DFT results

compound	space group	system	functional	result
Ca$_2$Pd$_3$Sb	No. 194	substitutional In on the Sb site (InSb), 1 in 6	PET-OMAD-S (machine-learned potential)	substitution energy E$_{sub}$ 0.60 eV
YS$_2$	No. 12	(010) surface plane, 8.5 Å film	HISS+SOC	computed lowest direct bandgap 3.345 eV
ordered Hg$_{0.25}$Zn$_{0.75}$Se	No. 156	-	DFT (r2SCAN)	m$_e$* 0.09 m_e
Mn3Si	Pmmn	(100) surface, 6.1 Å film	PBEsol+DMFT	largest persistent d-electron local moment in the paramagnet 1.879 μ_B; largest instantaneous d-shell magnetic moment 2.659 μ_B
BaNbRhO6	P312	(11-20) surface, 5.3 Å film	hybrid DFT (HSE06)	EA 4.95 eV
Ti$_2$CoNi$_2$Si$_{10}$	No. 166	neutral Si vacancy defect (VSi) (next to 1 Co, 3 Ni and 6 Si), 45-atom cell	hybrid DFT (HSE06)	D(E) averaged from about 0.4 eV below to about 0.4 eV above E$_F$ 0.249 states/eV per atom
Rb2SrCdAs2	P-4m2	neutral Rb vacancy, 24-atom cell	DFT (PBEsol)	M$_{tot}$ per cell 0.999 μ_B; highest spin moment of any atom 0.114 μ_B
MgZn$_2$Te$_3$	No. 9	(010) surface plane, 19.8 Å film	hybrid DFT (HSE06)	average distance from each atom to its closest neighbor 2.662 angstrom; extent of the slab's atomic coordinates along the surface normal 18.08 angstrom; shortest interatomic distance d$_{min}$ 2.587 angstrom
TiWB2	Pmc21	neutral B interstitial, 32-atom cell	DFT (PBEsol)	D(E) averaged from about 0.4 eV below to about 0.4 eV above E$_F$ 0.233 states/eV per atom
Sc$_3$RuGa$_2$Al$_3$	No. 189	(10$\bar{1}$0) surface plane, 5.7 Å film	HSEsol	vacuum work function 3.38 eV
L12 Fe$_3$Ga	-	(311) surface plane, 6.5 Å film	DFT (r2SCAN)	surface energy σ 2.29 J/m2
YPd$_2$Si$_2$	No. 139	(100) surface plane, 8.2 Å film	DFT (r2SCAN)	surface energy σ 1.68 J/m2
TlAt	No. 225	(001) surface plane, 7.0 Å film	r2SCAN+rVV10+SOC	EA 3.01 eV
K$_3$V$_5$O$_{14}$	No. 157	substitutional Ta on the vanadium site (Ta$_{\mathrm{V}}$) (4-fold site), 1 in 10	MN12-SX	computed largest gap near E$_F$ 3.695 eV; computed energy of the lowest unoccupied state relative to the highest occupied state 3.695 eV
TaSnPt$_2$Se$_8$	No. 6	-	r2SCAN+D3(BJ)	D(E) averaged from about 0.4 eV below to about 0.4 eV above E$_F$ 0.244 states/eV per atom
RbInBiH	No. 160	neutral Bi on the In site (BiIn), 32-atom cell	N12	computed energy of the lowest unoccupied state relative to the highest occupied state 0.000 eV